DFT results

PBE predicts that the (110) facet of WMoN [#74] (4.5 Å thin film) (remark: doubtful: it includes the strain energy of another functional's geometry) has a surface energy σ of 2.73 J/m^2.
SevenNet-l3i5 (machine-learned potential) predicts that the (010) facet of Hg2ZnSSe2 [#8] (6.3 Å thin film) has a surface energy σ of 0.22 J/m^2.
PBEsol gives the (110) facet of B2 FeRh [#221] (6.3 Å thin film) a surface energy σ of 2.26 J/m^2.
Experiment gives Zr (α (hcp), P63/mmc) a mean surface energy of 1.9 J/m². r2SCAN predicts that the (10-10) facet of alpha-Zr (5.5 Å thin film) (remark: doubtful: it includes the strain energy of another functional's geometry) has a surface energy σ of 1.87 J/m^2.
r2SCAN gives the (100) facet of Fe6AlAsN2 [#121] (7.8 Å thin film) (remark: doubtful: it includes the strain energy of another functional's geometry) a surface energy σ of 1.41 J/m^2.
As measured, In (I4/mmm) has a mean surface energy of 0.674 J/m² (high temperature, near melting point). r2SCAN predicts that the (100) facet of face-centered tetragonal In (13.4 Å thin film) has a surface energy σ of 0.41 J/m^2.
r2SCAN gives the (010) facet of AuCu3Sn4 [#12] (8.4 Å thin film) (remark: doubtful: it includes the strain energy of another functional's geometry) a surface energy σ of 0.87 J/m^2.
MACE-MPA-0 (machine-learned potential) predicts that the (110) facet of MnZn [#221] (4.2 Å thin film) has a surface energy σ of 1.26 J/m^2.